Simulation summary

| crystal | case | method | remark | result |
|---|---|---|---|---|
| amorphous phase of InGaZnO₄ | one Ar atom, at one cell's bottleneck, in a ring of 1 Ga, 2 In, 2 Zn and 5 O atoms, centred 1.79 Å from the nearest atom of the undisturbed glass, closest contact Ar to In 2.54 Å, at the transition state | r2SCAN+rVV10 | a learned potential made the glass; bonds of the glass change; one of the path's saddles is unconfirmed, so the barrier may be too low; a lower path may be missing | guest harm. vib. freq. (highest, glass fixed) 270 cm⁻¹; 2nd highest harmonic frequency of the guest (host atoms fixed) 240 cm⁻¹ |
| amorphous phase of GeSe | one H2 molecule, at rest in the lowest-energy site of one cell, centered 3.42 Å from the nearest atom of the pristine glass, shortest contact H–Se 3.21 Å | r2SCAN+rVV10 | a learned potential made the glass | guest harm. vib. freq. (highest, glass fixed) 4320 cm⁻¹; 2nd highest harmonic frequency of the guest (host atoms fixed) 240 cm⁻¹; harmonic wavenumber ν̃ of the 3rd highest guest mode in a rigid glass matrix 190 cm⁻¹; 4th highest harmonic frequency of the guest (host atoms fixed) 160 cm⁻¹ |